Computed values

| formula | symmetry | method | remark | cell volume per atom [A^3/atom] |
|---|---|---|---|---|
| orthorhombic V₂Zn₃HgGa₂ | No. 69 | LDA | - | 14.0 |
| RbLiTe | P4/nmm | r2SCAN | - | 32.6 |
| hexagonal LaHfAu₂Ga₂ | No. 187 | MACE-MPA-0 (machine-learned potential) | - | 21.1 |
| triclinic KGeTe₃ | No. 2 | r2SCAN+rVV10 | - | 35.5 |
| hexagonal La₂Pt₈NiPd | No. 187 | HSE06 | - | 18.1 |
| monoclinic RhPt₂Ge₄ | No. 12 | SevenNet-0 (machine-learned potential) | - | 17.0 |
| MgScIrNi | F-43m | PBEsol | - | 15.0 |
| orthorhombic CuAl₂AsSe₂ | No. 22 | PET-OMat-S (machine-learned potential) | - | 22.6 |
| monoclinic BaPdSeS | No. 11 | PBEsol | - | 26.0 |
| In4SbAs3Sn4S4 | R3m | SevenNet-l3i5 (machine-learned potential) | - | 29.2 |
| monoclinic Co₂Pt₄Ni₃ | No. 12 | EAM (force field) | - | 12.5 |
| monoclinic FePd₃Ag | No. 12 | PET-OMat-S (machine-learned potential) | doubtful: the cells may differ in a second way, such as a distortion that only some of them made, so their differences needn't come from the stated change | 15.3 |